Computed values

crystal  symmetry  case  functional  result
Sb$_2$Se$_2$Te  R3m, No. 160  substitutional Au on the Sb site (Au$_{\mathrm{Sb}}$) (next to 6 Se), site fraction 1/14  r²SCAN+rVV10  a-axis lattice constant 4.082 Å; c 29.71 Å; average distance from the impurity site to the 6 nearest atoms 3.174 Å; change in average atomic volume -1.240 %
vanadium aluminium carbide MAX phase  -  substitutional Li on the Al site (Li$_{\mathrm{Al}}$), site fraction 1/8  DFT-PBEsol  a-axis lattice constant 2.878 Å; c 13.08 Å; average distance from the impurity site to the 12 nearest atoms 2.812 Å; change in average atomic volume 0.316 %